[HSE06 on r²SCAN geometries] MgZnO₂, Pmc2₁ phase, with 6.25% of Mg replaced by Hf (1.3 × 10^21 cm^-3), ordered-alloy model without spin-orbit coupling, periodic arrangement of neutral dopant atoms, undoped bulk r2SCAN cell dimensions (remark: not checked against measurements): electron Fermi energy (EF − Ec) with the donors replaced by host atoms and their electrons compensated by jellium = 1.690 eV
[PBEsol ΔSCF on HSE06 geometries] HfO₂ on SiO₂/Si(110), O atom (bonded to 3 Hf at 2.01 to 2.21 Å; 2.9 Å from the defect's centre; 2.9 Å into the amorphous HfO2 from the SiO2/HfO2 interface nearest the channel's upper face) at an O vacancy (charge 0; 3.5 Å into the amorphous HfO2 from the SiO2/HfO2 interface nearest the channel's upper face) in a stack (remark: atoms' shifts narrowly missed their lab check; one small model of the interface): final-state component of the O 1s CLS vs. the same atom in the defect-free cell = -0.11 eV
[LAK on r²SCAN geometries] SiGe (F-43m) with Mg on 3.12% of the Si sites (7.3×10²⁰ cm⁻³), ordered alloy, periodic array of neutral dopants, at the undoped r2SCAN lattice, no spin-orbit coupling (remark: not checked against measurements; its carriers are neither clearly free nor bound; the valence band edge is ill-defined): change in energy with doping of the lowest level split from the top of the valence band, for minority spin = -0.446 eV, spectral weight of the lowest VBM-derived level (minority spin) = 34 %, doping-induced energy shift of the second-lowest VBM sublevel, minority spin = 0.400 eV, minority-spin spectral weight carried by the second-lowest level arising from the splitting of the valence band maximum (VBM) = 64 %
[r²SCAN+rVV10] Ti-doped tetragonal Hf₀.₇₅Zr₀.₂₅O₂ (P42/nmc) with 3.12% of the cation sites substituted, 0 GPa, Hf₂₃Zr₈TiO₆₄ quasirandom supercell, single configuration: average volume per cation = 33.06 Å3
[r2SCAN] wurtzite AlN with Zn on 12.5% of the cation sites and Sn on 12.5% of the cation sites, stress-free, one quasi-random Al36Zn6Sn6N48 cell, lowest unconstrained path found for polarization reversal in 48 formula units (remark: not checked against measurements): ΔEsw (switching barrier) = 83.9 meV per formula unit
[harmonic transition-state theory on r²SCAN+rVV10//rev-vdW-DF2] the reaction MoO(OH)Cl2* + H* → MoOCl2* + H2O* on Si-terminated Mo5Si3(110) (remark: the same calculation in rev-vdW-DF2 missed its lab check on barriers; a bond is so stretched that an adsorbate may be little more than its pieces; close to its periodic image, so may depend on the cell's size; the barrier may be far too high, as the path may not begin at the reactant's lowest pose; only an estimate, as no saddle converged): log₁₀(k1/s⁻¹), forward step, per site with θ = 1 for each adsorbed reactant, T = 200 °C = -8.6, log₁₀(k1/s⁻¹), forward step, per site with θ = 1 for each adsorbed reactant, T = 300 °C = -4.8, log₁₀(k1/s⁻¹), forward step, per site with θ = 1 for each adsorbed reactant, T = 400 °C = -2.2
[r2SCAN] indium zinc oxide (amorphous, 2 In per 1 Zn), In atom (with a share of the trapped electrons; neighbours O at 2.10, 2.15 and 2.28 Å; H at 1.95 Å; nearest metal In at 2.89 Å; 1.83 Å from the defect) at an O vacancy with one H 3.3 Å away (charge -1; as H on metal; the missing O was bonded to 3 In and 1 Zn; the metals nearest to the vacant site are In at 1.8 Å, In at 1.9 Å, In at 2.0 Å, In at 3.4 Å and In at 3.5 Å) (remark: such values missed their lab check, which had only other elements; a learned potential made the glass; metals trap two of the electrons, and in HSE06 such forms are almost never as stable as charge +1): ¹¹⁵In quadrupolar coupling constant C_Q = -156 MHz, ηQ = 0.81
[r2SCAN] an extra Ru atom in amorphous TiSi2O6, charge 0, mean over cells' lowest sites (remark: this method missed its lab check; a learned potential made the glass): distance from Ru to its nearest neighbor = 2.02 Å
[HSE06] H_i near Al₂O₃/In-terminated InP(001), 0.3 Å into the InP from interface 2, the lower cation-terminated (001) face of InP against Al2O3, bonded to 1 O at charge +1, bonded to 1 O at charge -1 (remark: one site in one model): spin-only total magnetic moment of the supercell, charge state +1 = 0.00 Bohr magnetons, shortest bond length of the H atom, to O, charge state +1 = 0.962 Å, IAO-based partial atomic charge on H at total charge +1 = 0.38 e
[HSE06 on r²SCAN geometries] amorphous multicomponent oxide with In, Ga and Zn cations in a mole ratio of 5:1:3, In atom (bonded to 6 O; 2.60 Å from the defect) at an O vacancy holding two H (charge +2; as one H on metal and a hydroxyl; the missing O was bonded to 2 In and 2 Zn; nearest metals In at 1.9 Å, Zn at 2.1 Å, Zn at 2.2 Å, In at 2.6 Å and Zn at 3.7 Å) (remark: such values missed their lab check, which had only other elements; a learned potential made the glass; the sign means little, as η is near 1): ¹¹⁵In quadrupolar coupling constant C_Q = 120 MHz
[HSE06 on r²SCAN geometries] gallium zinc oxide (amorphous, 5 Ga per 1 Zn), O atom (bonded to 2 Ga and 1 Zn; 3.29 Å from the defect) at interstitial H (charge +1; as a hydroxyl; nearest metals Ga at 2.4 Å, Ga at 2.4 Å, Ga at 2.6 Å, Zn at 2.7 Å and Zn at 3.1 Å) (remark: such values missed their lab check; a learned potential made the glass): ¹⁷O quadrupolar coupling constant C_Q = 4.61 MHz
[LAK on r²SCAN geometries] gallium zinc oxide (amorphous, 1 Ga per 1 Zn), O atom (bonded to 1 Ga and 3 Zn; 3.87 Å from the defect) at interstitial H (charge +1; as a hydroxyl; nearest metals Ga at 2.4 Å, Zn at 2.7 Å, Ga at 2.8 Å, Zn at 2.8 Å and Ga at 3.4 Å) (remark: such values missed their lab check; a learned potential made the glass): ¹⁷O quadrupolar coupling constant C_Q = -2.66 MHz
[r2SCAN] gallium zinc oxide (amorphous, 1 Ga per 2 Zn), Zn atom (bonded to 3 O and 1 H; to 4 O without the defect; 1.67 Å from the defect) at interstitial H (charge -1; as H on metal; nearest metals Zn at 1.6 Å, Zn at 1.7 Å, Ga at 2.7 Å, Zn at 3.0 Å and Ga at 3.5 Å) (remark: not checked against measurements; a learned potential made the glass; usually not the lowest form at this charge; includes a lasting rearrangement of the glass; without the cell's charged background, about 0.2 eV higher per unit of positive charge; with the core hole its sign may differ): Zn 1s BE shift (initial state only) vs. mean Zn BE of the defect-free film = 0.73 eV, initial-state Zn 1s core-level binding energy shift relative to the same atom in the defect-free structure = 0.02 eV
[r2SCAN] rearranged form of amorphous Si3N4 with F and NH, one impact of a neutral 25 eV H atom, incident along the normal, on a line that passes 1.77 Å from H 0.7 Å above the top and 1.30 Å from N at the top, slab at 0 K, at the moment of the greatest force on the projectile (remark: not checked against measurements; one trajectory, not a mean; a learned potential made the glass): E_pot relative to the resting slab plus the isolated projectile = 15.58 eV
[r²SCAN+rVV10] amorphous GeSe, one N2 molecule, at one cell's bottleneck, in a ring of 8 Ge and 5 Se atoms, centred 2.01 Å from the nearest atom of the undisturbed glass, closest contact N to Se 2.78 Å (remark: a learned potential made the glass; the barrier is only a lower bound for its path; a lower path may be missing; the top is approximate, as no saddle converged): jump distance = 3.9 Å, maximum displacement of any glass atom between the initial and final states of the hop = 1.1 Å, diffusion barrier of that individual hop from its less stable site, with coarser settings = 0.00 eV, activation energy for that single hop out of the deeper well (coarser computational settings) = 1.20 eV
[PBEsol] perovskite-phase BaTiO₃ with Y occupying 1 of the Ti sites and F occupying 1 of the O sites in 8 formula units, lowest-energy configuration found, zero stress, space group P1, pseudocubic axes with a ≤ b ≤ c (remark: not checked against measurements; the cell is polar, so this may be a frozen ferroelectric's response; includes local shifts around the defects): ionic contribution to the polarization based on formal charges = 22.4 μC/cm²
[PBEsol on HSE06 geometries] gallium nitride GaN, (Mn_Ga + Beᵢ) complex, +2 charge state, spin-2, near-Cs symmetry: combined contribution of all beryllium atoms to the net spin magnetisation = 0.02 electrons, combined contribution of all gallium atoms to the net spin magnetisation = 0.14 electrons, combined contribution of all manganese atoms to the net spin magnetisation = 3.60 electrons, combined contribution of all nitrogen atoms to the net spin magnetisation = 0.24 electrons
[LAK on r²SCAN geometries] amorphous multicomponent oxide with In, Ga and Zn cations in a mole ratio of 3:1:1, O atom (bonded to 2 In, 1 Ga and 1 Zn at 1.86 to 2.17 Å), no defects, quench #8 (remark: such values missed their lab check; a learned potential made the glass): ¹⁷O quadrupolar coupling constant C_Q = 3.93 MHz
[r²SCAN+rVV10//rev-vdW-DF2] reaction MoCp(CO)2(NO)* → Mo(cyclo[CCHCHCHCH])(CO)2(NO)* + H* on Mo(321) precovered with 1.8 (Cp) per nm², 1.67 nm² of surface per periodic cell (remark: the same calculation in rev-vdW-DF2 missed its lab check on clean surfaces' barriers): TS energy vs. gas-phase reactant = -5.34 eV, ETS(covered) − ETS(clean), both relative to the gas phase = 0.41 eV
[r²SCAN ΔSCF on r²SCAN+rVV10 geometries] pristine wurtzite ZnO(101̄0), F atom (bonded to 2 Zn of the surface) of the adsorbed product of the step WF6 → WF5* + F*, at a coverage of 0.75/nm² (remark: its lab check passed, but had no case like this; the product may have lower forms): EB(F 1s) (adsorbate-free surface E_vac = 0, calibrated to one experimental line) = 688.97 eV
[LAK on r²SCAN geometries] indium gallium oxide (amorphous, 1 In per 2 Ga), Ga atom (bonded to 4 O at 1.82 to 1.93 Å), no defects, quench #3 (remark: such values missed their lab check; a learned potential made the glass): ⁷¹Ga quadrupolar coupling constant C_Q = -18.2 MHz
[harmonic transition-state theory on RPBE//rev-vdW-DF2] the reaction CH3OH* → CH3O* + H* on Ir(111) precovered with 3.9 CO per nm², 1.03 nm² cell (remark: any barrier to entering the layer is left out): base-10 logarithm of the reaction probability per incident gas molecule at 300 °C, if not blocked by the layer = -13.0
[PBEsol ΔSCF on r²SCAN geometries] gallium phosphide GaP, (N_P + Si_Ga) complex, charge -1, atom: Si with 1 N at 1.72 Å, 2 P at 2.41 Å and 1 Ga at 2.48 Å, part of the defect (remark: such values missed their lab check; one k-point can split like atoms by about 0.3 eV; the frozen core may make Si's shifts 10 to 20% too large): Si 2p binding energy minus that of silicon substituting for gallium in charge state +1 = -1.10 eV
[G0W0@ωB97X-D3(BJ)//ωB97X-D3(BJ)] gaseous Te(iPr)2, name: diisopropyltellurium (remark: not checked against measurements): binding energy of occupied level 2 counted down from the HOMO, degenerate levels counted once = 9.6 eV, binding energy of occupied level 3 counted down from the HOMO, degenerate levels counted once = 10.1 eV, binding energy of occupied level 4 counted down from the HOMO, degenerate levels counted once = 12.4 eV, binding energy of occupied level 5 counted down from the HOMO, degenerate levels counted once = 12.5 eV, binding energy of occupied level 6 counted down from the HOMO, degenerate levels counted once = 13.9 eV, binding energy of occupied level 7 counted down from the HOMO, degenerate levels counted once = 14.3 eV
[RPBE on rescaled r²SCAN geometries] Ru [P63/mmc], Ti-O pair (Ti on Ru's site and interstitial O), 96-site supercell, 1.86 Å apart, sharing no host neighbours, O beside 3 Ru (remark: not checked against measurements): binding energy (positive for attraction) = 0.967 eV
[DD-PBE0 on HSE06 geometries] ordered Hf₀.₅Zr₀.₅O₂ [Pc], Mn_Hf center, polar orthorhombic phase, Hf and Zr in alternate (001) planes, charge -1, spin 2, about C1 symmetry, nucleus: Mn with 6 O at 1.93 to 2.44 Å, part of the defect and with the most spin: Voronoi spin population of the atom = 3.837 electrons
[HSE06] wurtzite AlN with In on 8.33% of the cation sites and Gd on 8.33% of the cation sites, stress-free, one quasi-random Al40In4Gd4N48 cell, single domain (remark: not checked against measurements): stiffness coefficient C11 = 337 GPa, stiffness coefficient C12 = 136 GPa, stiffness coefficient C13 = 111 GPa, stiffness coefficient C33 = 326 GPa, stiffness coefficient C44 = 98 GPa
[r2SCAN] amorphous multicomponent oxide with In, Ga and Zn cations in a mole ratio of 3:2:1, Zn atom (bonded to 5 O; 2.82 Å from the defect) at an O vacancy holding one H (charge +1; as H on metal; the missing O was bonded to 2 In, 1 Ga and 1 Zn; nearest metals In at 2.0 Å, In at 2.1 Å, Ga at 2.7 Å, Zn at 2.9 Å and Zn at 3.0 Å) (remark: not checked against measurements; a learned potential made the glass; without the cell's charged background, about 0.2 eV higher per unit of positive charge; with the core hole its sign may differ): Zn 1s BE shift (initial state only) vs. mean Zn BE of the defect-free film = -0.13 eV, initial-state Zn 1s core-level binding energy shift relative to the same atom in the defect-free structure = -0.14 eV
[r2SCAN] layered hexagonal AlN co-doped with 2.08 cat% Li and 4.17 cat% Hf, held flat, 0 GPa, Al₄₅Hf₂LiN₄₈ quasirandom supercell, single configuration (remark: not checked against measurements): ΔE relative to wurtzite = 185.8 meV per formula unit
[ωB97M-V//ωB97X-D3(BJ)] gas-phase CpH-elimination reaction Ir(cod)Cp + HCOOH → Ir(HCOO)(cod) + CpH, cod: 1,5-cyclooctadiene (remark: this method missed its lab check on activation energies; part of the path wasn't followed, so the barrier may be higher): activation enthalpy at 298 K relative to the separated reactants on the singlet surface = 107.2 kJ/mol
[DD-PBE0 on HSE06 geometries] monoclinic ZrO₂ [P2₁/c], (Ti_Zr + Oᵢ) complex, charge +1, spin 1/2, about C1 symmetry, nucleus: O with 3 Zr at 2.05 to 2.15 Å and 1 O at 2.36 Å, 2.36 Å from the atom with the most spin: isotropic hyperfine interaction with the oxygen-17 nucleus = -18.5 MHz, A_dip(¹⁷O) (A∥ = A_iso + 2A_dip) = -13.9 MHz, ¹⁷O CQ = 0.92 MHz, Voronoi spin population of the atom = 0.080 electrons
[ωB97M-V/SMD//B3LYP-D4 with no outer waters] reaction of aqueous B(H₂PO₄)(OH)₂ with H₃PO₄ to form B(H₂PO₄)₂(OH)(H₂O), ligand, in any protonation state: phosphate (remark: not checked against measurements, and ωB97M-V/SMD's mean absolute error on binding constants is 9.3 log units): log Keq at 25 °C = -1.6, ΔG° of reaction at 25 °C = 9.4 kJ/mol